Compound & Space group & System & Functional & Density of states within about 0.4 eV of the Fermi energy [states/eV per atom] \\
\hline
SnGe6 & Imm2, no. 44 & As_Ge center (site 2 of 7), on 1 of 24 sublattice sites & TM & 0.172 \\